formula  space group  theory  remark  result
ordered InP0.5Sb0.5  P3m1, no. 156  PBEsol  without LO-TO splitting  maximum zone-center phonon frequency (no LO-TO splitting) 307 cm⁻¹
GdCsS2  P63/mmc, no. 194  HSE06  doubtful: it includes the strain energy of another functional's geometry  formation energy per atom -2.0 eV/atom
Zn6HgSe7  R3m, no. 160  HSE06  -  conduction-band effective mass 0.12 mₑ
CoIrMo  P21/m, no. 11  LDA  -  density of states N(E) averaged over approximately E_F ± 0.2 eV 0.896 states/eV per atom